DFT results

| compound | case | theory | remark | nuclear quadrupole coupling constant C_Q of ¹⁷O [MHz] |
|---|---|---|---|---|
| low-density a-InGaZnO4 (ρ = 5.24 g/cm³) | O atom (bonded to 3 In and 1 Ga; 2.86 Å from the defect) at an O vacancy holding two H (charge 0; as two H on metals; the missing O was bonded to 2 Ga and 1 Zn; nearest metals Ga at 1.9 Å, Zn at 2.1 Å, Ga at 2.2 Å, In at 3.4 Å and Ga at 3.7 Å) | HSE06 on r2SCAN geometries | such values missed their lab check; a learned potential made the glass | 2.64 |